First-principles data

Q: What does r2SCAN meta-GGA give for Rb3InH6 (space group Fm-3m, no. 225) (fixed Rb3RhH6 cell)?
A: The low-frequency dielectric constant is 9.8.

Q: What does DFT (PBEsol) give for HfZr2SiC4 (space group P3m1) (+1.5% biaxial strain in the (11-20) plane, other dimensions held) (remark: doubtful)?
A: The low-frequency dielectric constant is 22.1.